DFT results

transition-state theory on r²SCAN+rVV10 (no better than guessing on published processes) run on MoO3 (amorphous, OH: 4.1 nm⁻², Mo native oxide model) vs HfO2 (amorphous, OH: 6.7 nm⁻²), initial uptake of tetrakis(dimethylamido)hafnium after the inhibitor (dimethylamino)trimethylsilane (100 Pa; a layer with a one-molecule gap in each cell wherever it stays), 10 Pa precursor partial pressure (remark: this method missed its lab check on sticking probabilities; first steps on ideal surfaces, not a film's selectivity; one patch of a glass that a learned potential made; this approach missed its lab check on selectivity; uptake on HfO2 is rough; uptake on oxidised Mo is rough) finished: log₁₀ of the uptake selectivity ratio, oxidized Mo over HfO2, at 150 °C = 0.0